Calculated properties

bare (10-10) facet of hexagonal wurtzite ZnO, surface Zn atom (bonded to 3 O, and to N of the adsorbate; level with the adsorbate-free surface's top heavy atom; one of 2 alike) beside the adsorbed product of the step Zr(NMe2)4 → Zr(NMe2)3* + NMe2*, coverage 0.75 per nm² / r²SCAN ΔSCF on r²SCAN+rVV10 geometries (remark: its lab check passed, but had no case like this; the product may have lower forms) / ΔBE(Zn 2p3/2) vs. the substrate peak 0.54 eV / ΔBE_initial(Zn 2p3/2) vs. substrate peak 0.63 eV / final-state contribution to the Zn 2p3/2 core-level shift relative to the substrate peak -0.09 eV